Calculated properties

1. α-cristobalite SiO2(101) with 4.9 single silanols per nm², band of the bend of OH bonded to Si and Sn (one mode per cell) at the reacting site after the step Sn-O-H* + HfCl4 → Sn-O-HfCl3* + HCl (earlier: SnCl4 binds at O-H and loses Cl as HCl, then H2O replaces the grafted group's Cl with OH, releasing HCl (three times)), 1.6 nm² cell: DFT (PBEsol) (remark: such values missed their lab check in r2SCAN+rVV10; the product may have lower forms) ω_harm 1098 cm⁻¹
2. Ti diffusion along the Σ11 (113)[1-10] symmetric tilt grain boundary in fcc Al: DFT (PBEsol) (remark: the same calculation in r2SCAN missed its lab check) energy difference between substitutional Ti and the most stable state of Ti there 0.00 eV, energy of substitutional Ti paired with an Al-site vacancy, relative to the lowest-energy Ti state there 0.65 eV, excess energy of interstitial or interstitialcy Ti over the most favorable Ti state there 1.59 eV
3. 4H-SiC(0001), with one H on each top Si atom, etch step (*C)3Si• + FNO(g) → (*C)3SiF + NO(g) (the dangling bond taking F from FNO), 0.98 nm² cell: r2SCAN+rVV10 (remark: on the hexagonally stacked one of this polytype's two terraces) Δμ per cell along the outward normal (final minus initial surface, any gaseous product removed) -0.09 e Å
4. rearranged form of amorphous Si3N4 with F and NH, one impact of a neutral 15 eV Ar atom, incident along the normal, on a line that passes 1.77 Å from H 0.7 Å above the top and 1.30 Å from N at the top, slab at 0 K, depths below the host's highest atom, negative above it: r2SCAN molecular dynamics (remark: one trajectory, not a mean; a learned potential made the glass) total kinetic energy of the slab atoms after 55.3 fs 5.43 eV, total kinetic energy of the slab atoms after 76.3 fs 5.76 eV, total kinetic energy of the slab atoms after 118.3 fs 5.22 eV, total kinetic energy of the slab atoms after 137.8 fs 4.66 eV, total kinetic energy of the slab atoms after 157.3 fs 4.39 eV, total kinetic energy of the slab atoms after 196.3 fs 4.31 eV
5. substitutional Zn on the Co site at the coincidence-site interface of Si-terminated CoSi2(111) and β-Si3N4(0001), substitutional at the Co site under greatest compression, 0.49 nm² per solute, 4:1 supercell matching, rotation 0°, in-plane strain in Si3N4 of -1.2% and -1.2%: DFT (r2SCAN) (remark: not checked against measurements; an idealized interface, with no sites tried inside the Si3N4; depends on the coverage, as the cell is narrow) segregation energy from substitutional solution in the CoSi2 bulk (negative when the solute is bound) 0.21 eV
6. Si(100)-(2×1), with one H on each dimer atom, reaction Si-H* + Ti(OMe)4 → Si-Ti(OMe)3* + MeOH (ligand exchange on a hydrogen-ended surface), 1.18 nm² cell: HSE06-D3(BJ)//r2SCAN+rVV10 (remark: its k-points omit Γ, so the gap may be too wide) E_LUMO of the reacted slab vs. vacuum (any gas-phase product removed) -2.69 eV
7. WF6 adsorbed on bare rutile-phase GeO2(110), undissociated, 0.93 molecules/nm²: rev-vdW-DF2//r2SCAN+rVV10 (remark: not checked against measurements; partly dissociated, with a bond stretched by over 18%; depends on the slab's thickness) ΔE_ads (negative means binding) -0.48 eV
8. initially bare Au(100), after adsorbing 11.9 S per nm², 1.34 nm² cell: r2SCAN+rVV10 (remark: a rebuilt layer, which a real surface needn't reach; from a provisional projection) initial-state average ICOHP of the back bonds to Au left unbroken, for surface Au that gains 1 added S neighbours -0.67 eV, final-state average ICOHP of the unbroken back bonds to Au of surface Au atoms having 1 added S neighbors -0.71 eV
9. HfZrO4 (Pc), N on O's site next to Ta on Hf's site, polar orthorhombic phase, Hf and Zr in alternate (001) planes, charge -1, spin 1/2, on the O site with 2 Hf and 2 Zr at a mean 2.19 Å, about C1 symmetry, nucleus: Zr with 6 O at 2.07 to 2.28 Å and 1 N at 2.09 Å, 3.42 Å from the atom with the most spin: hybrid DFT (HSE06) (remark: hardly checked against measurements for such a metal; the isotropic part is numerically unsure by about 3 MHz; the isotropic part lacks core polarization) isotropic hyperfine parameter a for zirconium-91 -7.88 MHz
10. freestanding HfO2 membrane with (001) faces and 6 cation layers, derived from the polar oIII polymorph (Pca2_1), polar axis c, 1×2 cell, 2 OH⁻ on the positive face and 2 H⁺ on the negative face, doped with 1 Ti for Hf per 52 Å² cell, dopants in the middle layers: r2SCAN+rVV10 (remark: not checked against measurements) mean doping-induced bond-vector change in cation layer 1 from the positive polar face 0.01 Å, mean doping-induced bond-vector change in cation layer 2 from the positive polar face 0.01 Å, mean doping-induced bond-vector change in cation layer 3 from the positive polar face 0.03 Å, mean doping-induced bond-vector change in cation layer 4 from the positive polar face 0.07 Å, mean doping-induced bond-vector change in cation layer 5 from the positive polar face 0.04 Å, mean doping-induced bond-vector change in cation layer 6 from the positive polar face 0.02 Å
11. amorphous In-Ga oxide (In:Ga = 1:1), O atom (bonded to 1 In and 2 Ga at 1.84 to 2.18 Å), defect-free, quenched sample 6: DFT (r2SCAN) (remark: such values missed their lab check; a learned potential made the glass) oxygen-17 quadrupolar coupling C_Q 4.02 MHz, electric-field-gradient (EFG) asymmetry η 0.62
12. bilayer of H-WSTe (S-W-Te from the bottom) on H-WSTe (Te-W-S from the bottom) midway between AbA BcB and AbA CaC stacking, stacking written from the bottom layer up, anion sites capitalized: DFT-LDA (remark: not checked against measurements) relative energy with respect to AbA BcB stacking 20.85 meV per unit cell, vertical distance between the nearest atomic planes of adjacent layers 2.960 Å
13. pristine Ir(111), band of the wag of CH2 bonded to C and Ir (one mode per cell) at the reacting site after the step Pt(MeCp)Me3 → C9H15Pt* + H* (Pt(MeCp)Me3 dissociates at a C-H bond of the ring's methyl), A_cell = 1.0 nm²: rev-vdW-DF2 (remark: such values missed their lab check in r2SCAN+rVV10; the product may have lower forms) ω_harm 990 cm⁻¹
14. Pb2ZrTiO6 (PZT 50/50) (No. 160), Ag interstitial: G₀W₀@r2SCAN + r2SCAN relaxation energies (remark: a lower state may be missing; less sure for a partly filled d or f shell; a charge may not be stable; the host's gap is unsure; not converged with the cell's size; not checked against measurements) charge-state transition level (2+/3+) referenced to the VBM 0.85 eV, charge-state transition level (1+/2+) referenced to the VBM 1.05 eV
15. a-Ga-Zn-O (cation ratio Ga:Zn = 2:1), O atom (bonded to 1 Ga and 2 Zn; to 2 Ga and 2 Zn without the defect; 2.35 Å from the defect) at an O vacancy (charge +2; the missing O was bonded to 2 Ga and 2 Zn; nearest metals Ga at 2.1 Å, Zn at 2.2 Å, Ga at 2.4 Å, Ga at 3.5 Å and Zn at 3.5 Å): HSE06 on r2SCAN geometries (remark: such values missed their lab check; a learned potential made the glass; includes a lasting rearrangement of the glass; the sign means little, as η is near 1) oxygen-17 quadrupolar coupling C_Q -4.19 MHz
16. a-Ga-Zn-O (cation ratio Ga:Zn = 1:5), O atom (bonded to 4 Zn at 1.93 to 2.11 Å), melt-quench model no. 4, without defects: DFT (r2SCAN) (remark: such values missed their lab check; a learned potential made the glass) oxygen-17 quadrupolar coupling C_Q -2.38 MHz, electric-field-gradient (EFG) asymmetry η 0.81
17. SiBr3* dissociation to SiBr2* + Br* over Si-terminated HfSi(210) (lattice constants b < c < a): harmonic transition-state theory on r2SCAN+rVV10//rev-vdW-DF2 (remark: the same calculation in rev-vdW-DF2 missed its lab check on barriers) log10 of the forward rate constant in s⁻¹ at 200 °C 11.7, log10 of the forward rate constant in s⁻¹ at 300 °C 11.9, log10 of the forward rate constant in s⁻¹ at 400 °C 12.0, log10(k_rev/s⁻¹) at 300 °C, per site at unit coverages 8.1
18. cubic rocksalt (B1) ZnO with lithium and indium substituting 25% and 25% of the cations, respectively, zero stress, one Zn24Li12In12O48 special quasirandom structure (SQS): r2SCAN+rVV10 mean q_B(Zn) 1.32 e, mean q_B(In) 1.92 e, mean q_B(Li) 0.91 e, mean q_B(O) -1.36 e
19. reaction Ni(EtCp)2* → Ni(EtCp)* + (EtCp)* on Al/Ni-terminated NiAl(110) precovered with 2.4 (EtCp) per nm², lateral cell area: 1.64 nm²: harmonic transition-state theory on RPBE//rev-vdW-DF2 (remark: the layer rearranges into a higher form than its reference, and a lower one may exist; the search may have missed a lower arrangement of the layer; DFT didn't follow the whole path; the saddle is mainly another motion than the bond's breaking; may be too fast, as any rise to the separated fragments isn't counted; the reactant is unbound in this method, so this means little) log10 of the forward rate constant in s⁻¹ at 200 °C -29.7, log10 of the forward rate constant in s⁻¹ at 300 °C -22.5, log10 of the forward rate constant in s⁻¹ at 400 °C -17.5
20. the aqueous cleavage of the Si-C bond of SiF3-CH2OH (a cluster model of a low-k film, as made or after a plasma) by acid hydrolysis with H3O⁺, 3 further explicit waters, etchant at 1 mol/L, associative path: LC-ωPBE-D3(BJ)/SMD//B3LYP-D4 (remark: this method missed its lab check; the change with temperature is unreliable; probably too high, as the hydronium must stay beside the bond) log10 k (Eyring, per bond, k in s⁻¹, 80 °C, 1 M etchant) -13.6, log10 k (Eyring, per bond, k in s⁻¹, 160 °C, 1 M etchant) -10.8
21. Li at the Σ9 symmetric tilt boundary with GB plane (114) and tilt axis [1-10] in bcc Mo, solute swapped for a Mo atom 1.3 Å from the plane of the boundary, one per 0.84 nm² of boundary area: DFT (r2SCAN) (remark: this method missed its lab check) segregation energy ΔE_seg from a bulk Mo substitutional site (negative if bound) -0.11 eV
22. an O vacancy near the interface of orthorhombic HfO2(100) on amorphous Al2O3, 0.7 Å into the amorphous Al2O3 from interface 1, total charge +1, reaction: H in the O vacancy → the vacancy + H on a nearby anion: HISS (remark: one path at one site in one model; an end point may not be fully relaxed; not checked against measurements) forward reaction barrier 3.79 eV
23. reaction Ru(Me-amd)2(CO)2* → Ru(Me-amd)(CO)2* + Me-amd* on Ru(0001) precovered with 5.7 NH per nm², 1.59 nm² cell, Me-amd: N,N'-dimethylacetamidinate: RPBE//rev-vdW-DF2 (remark: the reactant is unbound in this method, so this means little) E_TS − E_IS, with the adsorbed reactant as initial state 0.57 eV
24. gas-phase protolysis Pt(MeCp)(CH3)3 + HBr → Pt(MeCp)(CH3)2Br + CH4: ωB97M-V//ωB97X-D3(BJ) (remark: this method missed its lab check on activation energies) enthalpy of the singlet transition state for step 2 of 2 relative to the separated reactants at 298 K 80.7 kJ mol⁻¹
25. intergranular diffusion of Pd along the Σ5 (310)[001] symmetrical tilt boundary in fcc Rh: RPBE (remark: the same calculation in r2SCAN missed its lab check) segregation energy from the Rh lattice interior, most stable bulk site as reference (negative = stable segregation) -0.36 eV
26. amorphous InGaZnO4 quenched at 3 K/ps, O atom (bonded to 1 In, 1 Ga and 1 Zn; 3.62 Å from the defect) at interstitial H (charge +1; as a hydroxyl; nearest metals Zn at 2.3 Å, Zn at 2.4 Å, Zn at 2.5 Å, Ga at 2.6 Å and In at 2.9 Å): DFT (r2SCAN) (remark: such values missed their lab check; a learned potential made the glass; includes a lasting rearrangement of the glass) oxygen-17 quadrupolar coupling C_Q 2.90 MHz, electric-field-gradient (EFG) asymmetry η 0.11
27. RuAl (ruthenium aluminide) (No. 221), randomly distributed substitutional Pd on Ru sites, 11.8 defects per 100 lattice sites, i.e. 24% of the Ru sublattice: LDA on PBEsol geometries g(E_F), electronic density of states per atom at the Fermi level 0.52 states/(eV atom)
28. GeTe (germanium telluride) (No. 160), polar rhombohedral structure, in uniaxial strain normal to (0001), lateral lattice held: RPBE tensile Cauchy stress σ at a strain of 1.2% 0.21 GPa, tensile Cauchy stress σ at a strain of 3% 0.46 GPa, tensile Cauchy stress σ at a strain of 6% 0.78 GPa, tensile Cauchy stress σ at a strain of 6.8% 0.79 GPa, tensile Cauchy stress σ at a strain of 7.5% 0.82 GPa, tensile Cauchy stress σ at a strain of 9% 0.88 GPa
29. amorphous phase of In-Ga-Zn-O with 2:1:3 cation stoichiometry, O atom (bonded to 1 In, 1 Ga and 2 Zn; 2.72 Å from the defect) at an O vacancy (charge +2; the missing O was bonded to 3 In and 1 Zn; nearest metals In at 2.2 Å, Zn at 2.4 Å, In at 2.4 Å, In at 2.5 Å and Zn at 2.8 Å): DFT (r2SCAN) (remark: not checked against measurements; a learned potential made the glass; without the cell's charged background, about 0.2 eV higher per unit of positive charge; with the core hole its sign may differ) O 1s binding energy shift in the initial-state approximation, relative to the O mean in the pristine film 0.85 eV, initial-state contribution to the O 1s binding energy shift, referenced to the same atom with no defect present 0.41 eV
30. bare Co(0001) surface, Cl atom (bonded to 3 Co of the surface) of the adsorbed product of the step TaCl5 → TaCl4* + Cl*, adsorbed at a surface density of 1.19 × 10¹⁴ per cm²: RPBE ΔSCF on r2SCAN+rVV10 geometries (remark: not checked against measurements; the product may have lower forms) ΔE_B(Cl 2p3/2) + Φ(adsorbate-free surface), relative to the average over 5 Cl bonded to Ta in gaseous TaCl5 -2.46 eV
31. a-In-Ga-O (cation ratio In:Ga = 2:1), O atom (bonded to 3 In and 1 Ga at 1.97 to 2.27 Å), melt-quench model no. 7, without defects: HSE06 on r2SCAN geometries (remark: such values missed their lab check; a learned potential made the glass) oxygen-17 quadrupolar coupling C_Q 3.56 MHz
32. the reaction 2 Ni(acac)2(g) + 7 Al(CH3)3(g) + 13/2 H2(g) → Ni2Al3(s) + 4 Al(acac)(CH3)2(g) + 13 CH4(g), acac: acetylacetonate: CCSD(T) with measured sublimation enthalpies and rev-vdW-DF2's formation energy of the solid reaction enthalpy at 298 K -19.64 eV